Computed values

## BN (P-6m2), atomically thin sheet, layer count 3
LDA results
cleavage energy: 0.16 J m⁻²

## gamma-Ni, substitutional Au atom, substituted fraction x = 1/27
PBEsol results
a-axis lattice constant: 3.493 Å
avg. dopant–NN distance (12 neighbors): 2.524 Å
ΔV_atom/V_atom: 2.514 %